First-principles data

r2SCAN+rVV10//rev-vdW-DF2 predicts that the reaction Ru(cymene)(tmm)(g) + 2 CH3OH(g) → Ru(s) + 7 C2H4(g) + 2 CO(g) (cymene: p-cymene, tmm: trimethylenemethane) (remark: this method missed its lab check, putting depositions too far uphill) has an electronic energy of reaction of 5.82 eV, a ΔG at 200 °C with each gas at 1 bar of 0.53 eV, a ΔG at 300 °C with each gas at 1 bar of -0.45 eV and a ΔG at 400 °C with each gas at 1 bar of -1.41 eV.
r2SCAN+rVV10//rev-vdW-DF2 predicts that the reaction MoO2I2(g) + 3/2 HCHO(g) → Mo(s) + 3/2 CO2(g) + 1/2 H2O(g) + 2 HI(g) (remark: this method missed its lab check, putting depositions too far uphill) has an electronic energy of reaction of -0.02 eV, a ΔG at 200 °C with each gas at 1 bar of -0.89 eV, a ΔG at 300 °C with each gas at 1 bar of -1.05 eV and a ΔG at 400 °C with each gas at 1 bar of -1.21 eV.